* NaPS3 (No. 6): the Bethe-Salpeter equation (on r2SCAN's bands) energy of the first bright exciton relative to the lowest singlet exciton 242 meV, energy of the first non-dark singlet exciton relative to the lowest singlet 0.000 meV